Pb6H18F2N2Pd (C2/m, no. 12) by r2SCAN+rVV10+SOC => direction-averaged hole mass mh (harmonic mean) 0.662 m_0
PbIn2SnO6 (R-3, no. 148) by hybrid DFT (HSE06) (remark: doubtful: two programs disagree under PBEsol) => direction-averaged hole mass mh (harmonic mean) 1.321 m_0
BaAlGeH (P3m1), +1.5% uniaxial strain along [0001] by DFT (PBEsol) => direction-averaged hole mass mh (harmonic mean) 0.576 m_0, total energy per atom referenced to zero strain 0.680 meV per atom, σ (uniaxial, tension positive) 0.809 GPa
NaHgSe (C2/m) by DFT (PBEsol) => direction-averaged hole mass mh (harmonic mean) 0.467 m_0, isotropic shear modulus μ (Hill approximation) 4.26 GPa, modulus of elasticity (Hill average) 11.60 GPa, VRH Poisson's ratio 0.362, speed of sound (longitudinal, polycrystalline) 1.795 km/s